Simulation summary

crystal, space group, method, volume [Å³/atom]
Ga₂InLuO₆, No. 164, HSE06, 11.7
MoRuF₆, No. 148, r2SCAN+rVV10, 12.6